First-principles data

Formula & Symmetry & System & experimental value & Method & Remark & Result \\
\hline
Ga$_{2}$InSc$_{3}$N$_{6}$ & C2 & - & - & PET-OMat-S+D3(BJ) (machine-learned potential) & - & formation energy -1.05 eV per atom \\
CuTa & R$\bar{3}$m & (11$\bar{2}$0) surface, t$_{film}$ = 8.3 Å & - & PBEsol & doubtful & density of states within about 0.2 eV of the Fermi energy 0.864 states/eV per atom \\
β-brass (CuZn) & Pm-3m & - & formation enthalpy = -23 kJ/mol, or -0.12 eV/atom & LDA & doubtful: it includes the strain energy of another functional's geometry & formation energy -0.06 eV per atom \\
alpha-Sn & Fd-3m & (110) surface, 14.1 Å film, hydrogen-capped & - & WC & - & VBM depth below vacuum 4.41 eV \\